Calculated properties

Task: estimate the PBEsol result for orthorhombic In4PSb3 (Pmm2).
Answer: V/N 32.1 Å3/atom

Q: What does PET-OMAD-S (machine-learned potential) give for tetragonal KInS2 (I-42d)?
A: The formation enthalpy is -0.93 eV per atom.

Q: What does AM05 give for a Ti(Zr) center (3-fold site) in trigonal ZrWN2 (P3) (substitution level 1/9) (remark: doubtful: it includes the strain energy of another functional's geometry)?
A: The ΔE_sub is 0.04 eV.

Task: estimate the PBEsol+D3(BJ) result for a Ga(Ge) center (site 1 of 2) in monoclinic SnGe2N4 (P21/m) (substitution level 1/12) (remark: doubtful: the moment doesn't fit the electron count, so bands are partly filled on this k-mesh).
Answer: net spin magnetisation per cell 0.560 Bohr magnetons and largest single-site spin moment (m_max) 0.199 Bohr magnetons

Task: estimate the PBE+D2 result for a sheet of InGaS2 (P3m1) (3 layers) (remark: doubtful).
Answer: electron affinity 4.43 eV

Task: estimate the PBE result for a N(O) center in tetragonal HfO2 (hafnium oxide) (P42/nmc) (25% N-doped, under +1% (001) epitaxial strain).
Answer: cell parameter along the c axis 5.269 Å, mean dopant-site bond length (CN = 2) 2.150 Å and change in average atomic volume 1.264 %

Q: What does r2SCAN give for a F(i)^0 center in 2H-aluminum phosphide (supercell size: 36 atoms)?
A: The maximum host-atom displacement is 0.260 Å.

Task: estimate the LDA result for a (110)-oriented slab of HgS (mercury sulfide) (approximately 12 Å thick, with Se on the outermost S sites).
Answer: calculated bandgap 0.28 eV

Q: What does PBEsol give for trigonal In2GaTe2Se (P3m1)?
A: The D(E) averaged from about 0.4 eV below to about 0.4 eV above E_F is 0.404 states/eV per atom.

Task: estimate the r2SCAN result for rhombohedral GeSi4C4Sn (R3m).
Answer: formation enthalpy 0.25 eV per atom

Task: estimate the PBEsol result for a (110)-oriented surface of Heusler Co2NiGe (Fm-3m) (thickness t = 5.9 Å) (remark: doubtful).
Answer: D(E) averaged from about 0.2 eV below to about 0.2 eV above E_F 1.229 states/eV per atom

Q: What does PET-MAD-S 1.6 (machine-learned potential) give for a Va(Mo)^0 center in hexagonal NbMoS4 (P-6m2) (24-atom cell, chemical potentials of the pure elements) (remark: doubtful: it includes the strain energy of another functional's geometry)?
A: The energy of formation is 6.50 eV.